Computed values

When Nb7Cu3Pb4 (Immm) is calculated with r2SCAN+U, the magnetization M is 0.00 μ_B/atom.
We ran r2SCAN+U+rVV10 on CaNi(CO3)2 (R-3) (remark: the magnetic order is undecided) and found that its magnetization M is 0.20 μ_B/atom.
We ran DFT (r2SCAN) on Hf3Nb2Si3 (P63/mcm) and found that its magnetization M is 0.00 μ_B/atom.
We ran r2SCAN+U on rhombohedral perovskite LaCoO3 and found that its magnetization M is 0.00 μ_B/atom. In experiments on LaCoO3 (perovskite, pseudocubic), the saturation moment per atom is 0.7 μB (10 K, per Co, at 25 kOe in plane; epitaxial film, tensile-strained on SrTiO3/Si(100), SQUID magnetometry).
When ordered Hf0.25Ti0.75O2 (C222) is calculated with r2SCAN+rVV10, the magnetization M is 0.00 μ_B/atom.
We ran DFT (r2SCAN) on Ca2YAu3 (Cmmm) and found that its magnetization M is 0.00 μ_B/atom.
When NbCoAl (Cmcm) is calculated with DFT (r2SCAN), the magnetization M is 0.60 μ_B/atom.
When Li4MoO5 (P-1) is calculated with DFT (r2SCAN), the magnetization M is 0.00 μ_B/atom.